DFT results

Q: What does HLE17 give for ZnMg$_{3}$Si$_{2}$O$_{8}$ [R-3m, rhombohedral]?
A: The direction-averaged hole mass m$_{h}$ (harmonic mean) is 1.647 m₀.

Task: estimate the GGA-PBEsol result for Be2Cd2HgS5 [R3m].
Answer: direction-averaged hole mass m$_{h}$ (harmonic mean) 0.362 m₀, Hill-averaged shear modulus G$_{H}$ 22.33 GPa, aggregate Young's modulus Y (VRH) 60.29 GPa, stiffness matrix element C11 87.55 GPa and stiffness matrix element C12 45.21 GPa

Q: What does r2SCAN meta-GGA give for Ba$_{4}$AsSe$_{2}$F [P2/m, monoclinic]?
A: The direction-averaged hole mass m$_{h}$ (harmonic mean) is 0.495 m₀.

Task: estimate the mTASK result for Mg$_{5}$S$_{4}$Se [C2/m, monoclinic] (remark: doubtful).
Answer: direction-averaged hole mass m$_{h}$ (harmonic mean) 0.677 m₀